Calculations on Er2MoO5 (C2/m) with r²SCAN yield a bulk modulus B_0 of 184 GPa.
Calculations on HgCuO2 (C2/m) with r2SCAN+U yield a volume per atom of 13.8 A^3/atom.